First-principles data

When a vacant Ga lattice site in GaInZnO₄ (R3m, #160) (ordered approximant, 1e20 defects/cc, each with charge -3, excl. free-carrier scattering, directional avg.) is calculated with PBEsol (partly with r2SCAN force constants) + T-matrix and Boltzmann transport (remark: the same calculation in r2SCAN missed its lab check on dopants that give free carriers; the defect's scattering is probably a little low; the real, disordered material conducts heat much less well; a lower structure may have been missed; this charge state may not be the stable one), the lattice thermal conductivity at 300 K (free paths limited by boundaries to 20 nm) is 4.20 W/(m K), the lattice thermal conductivity at 300 K (free paths limited by boundaries to 100 nm) is 6.66 W/(m K) and the lattice thermal conductivity at 300 K (free paths limited by boundaries to 1000 nm) is 10.9 W/(m K).